Computed values

With VASP (PBE), we obtain for CoSi2 on Si, type A, Ni first, doped to 3 × 10²⁰ cm⁻³ a Fermi-level penetration into the slab's own bands of 0.00 eV, a decimal logarithm of the specific contact resistivity ρ_c on the n-doped semiconductor of -9.10 Ω cm² and a common logarithm of the p-contact specific contact resistance of -8.89 Ω cm².

With VASP (PBE), we obtain for Y3Si5 on Si, 3/3 Sn in plane 1, doped to 3 × 10²⁰ cm⁻³ a Fermi-level penetration into the slab's own bands of 0.0098 eV, a decimal logarithm of the specific contact resistivity ρ_c on the n-doped semiconductor of -9.40 Ω cm² and a common logarithm of the p-contact specific contact resistance of -8.37 Ω cm².

With our DFT code (r2SCAN), we obtain for the NiSi2–Si junction (type A, Pt layer first, doping density N = 3 × 10²⁰ cm⁻³) a Fermi-level penetration into the slab's own bands of 0.00 eV, a decimal logarithm of the specific contact resistivity ρ_c on the n-doped semiconductor of -8.97 Ω cm² and a common logarithm of the p-contact specific contact resistance of -8.77 Ω cm².